With r2SCAN+D3(BJ)-ATM, we obtain for the (001) surface of Zr3As2 (Pnma) (10.1 Å film) a surface energy of 2.07 J/m².

Calculations on GaAlBAs3(100) (Imm2) (5.6 Å thick) with HISS (remark: doubtful: it includes the strain energy of another functional's geometry) yield a surface energy of 0.94 J/m².

Calculations on Ta2MoCo9(0001) (P-3m1) (18.6 Å thick) with MACE-MPA-0 (machine-learned potential) yield a surface energy of 2.56 J/m².

With HSE06 hybrid DFT, we obtain for CoAuCu4Sn6(10-10) (P-3m1) (7.1 Å thick) (remark: doubtful: it includes the strain energy of another functional's geometry) a surface energy of 0.94 J/m².

With DFT (PBEsol), we obtain for the (100) surface of YZnRhGe2 (I-4m2) (4.0 Å film) a surface energy of 1.39 J/m².

Calculations on HgBi2(10-11) (P-3m1) (9.4 Å thick) with PBEsol+D3(BJ) (remark: doubtful: it includes the strain energy of another functional's geometry) yield a surface energy of 0.69 J/m².

Calculations on the (010) surface of Zn2SeTe (Cm) (8.3 Å film) with SG4 (remark: doubtful: it includes the strain energy of another functional's geometry) yield a surface energy of 0.30 J/m².

Calculations on IrIn5(100) (I4/mcm) (7.1 Å thick) with PET-OMat-S (machine-learned potential) yield a surface energy of 0.49 J/m².